Calculated properties

Formula; Space group; Case; Method; Remark; Result
ordered Hg₀.₄Zn₀.₆Te; I4̄m2; (100)-oriented surface, 4.4-Å-thick slab; PBEsol; -; ionization energy 4.99 eV
ScMoO₂ (scandium molybdenum oxide); R3̄m; (112̄0)-oriented surface, 6.0-Å-thick slab; vdW-DF-cx; doubtful: it includes the strain energy of another functional's geometry; specific surface energy 0.63 J m-2
CaPd2Sb; Pnma; -; PBEsol; -; electronic density of states near the Fermi level (within about 0.4 eV) 0.324 states/eV per atom
LaGe₅ (lanthanum germanide); Immm; Sn_Ge defect (10-fold site), 1/20 substitution; PBEsol; -; electronic density of states near the Fermi level (within about 0.4 eV) 0.419 states/eV per atom
PtCu3; Pm-3m; Hf substituting for Pt, 1 in 8; r2SCAN; -; electronic density of states near the Fermi level (within about 0.4 eV) 0.382 states/eV per atom
BiSbSe₂Te; R3m; freestanding sheet, 2 layers thick; rev-vdW-DF2; -; E_vac − E_CBM 5.02 eV
Y₂ZnAl intermetallic; Amm2; Zn_Al (q = 0) defect, supercell of 24 atoms; LDA; -; electronic density of states near the Fermi level (within about 0.4 eV) 1.072 states/eV per atom
Mo₂As₂P; Cm; -; HSE06; -; enthalpy of formation -0.41 eV per atom